MgHf2C [#160], on the lattice of MgTi2C; rev-vdW-DF2; DOS within ~0.2 eV of EF: 0.696 states/eV per atom; mean magnitude of the group velocity on the Fermi surface: 2.891 10⁵ m/s
V2Ni2Au [P4/mbm]; r2SCAN meta-GGA; DOS within ~0.2 eV of EF: 0.847 states/eV per atom
Nb5CoZn4 [#123], on the lattice of Hf5CoZn4; HSE06 hybrid DFT; DOS within ~0.2 eV of EF: 0.602 states/eV per atom; near-EF spin polarization: -3.36 %; largest on-site spin moment: 2.071 μ_B
Ni2Ge [P63/mmc], -1.6% uniaxial strain along [11-20]; GGA-PBEsol; DOS within ~0.2 eV of EF: 0.604 states/eV per atom; strain-induced change in total energy: 1.368 meV per atom; uniaxial stress (tension positive): -2.197 GPa
CaMgPd2Si2 [#164], +0.5% uniaxial strain along [11-20]; GGA-PBEsol; DOS within ~0.2 eV of EF: 0.423 states/eV per atom; strain-induced change in total energy: 0.244 meV per atom; uniaxial stress (tension positive): 0.714 GPa
Y3AgPd2Si2Ge [#38], +3% uniaxial strain along [100]; GGA-PBEsol; DOS within ~0.2 eV of EF: 0.569 states/eV per atom; strain-induced change in total energy: 4.965 meV per atom; uniaxial stress (tension positive): 2.934 GPa
MoIr3 [#194], +3% uniaxial strain along [1-100], other dimensions held; r2SCAN meta-GGA; DOS within ~0.2 eV of EF: 0.616 states/eV per atom; strain-induced change in total energy: 23.54 meV per atom; uniaxial stress (tension positive): 16.97 GPa
Y2Pt4PbGa [#164]; HSE06 hybrid DFT; DOS within ~0.2 eV of EF: 0.433 states/eV per atom
Lu3Pb7 [#65]; HSE06 hybrid DFT; DOS within ~0.2 eV of EF: 0.403 states/eV per atom
Sc4ZrFe5 [#123], at 2 GPa; HSE06 hybrid DFT; DOS within ~0.2 eV of EF: 0.537 states/eV per atom; near-EF spin polarization: -19.70 %; largest on-site spin moment: 2.535 μ_B
GaSb [P2/m]; GGA-PBEsol; DOS within ~0.2 eV of EF: 0.457 states/eV per atom; mean magnitude of the group velocity on the Fermi surface: 10.55 10⁵ m/s
SrRh2SiGe [#129]; HSE06 hybrid DFT (remark: doubtful); DOS within ~0.2 eV of EF: 0.406 states/eV per atom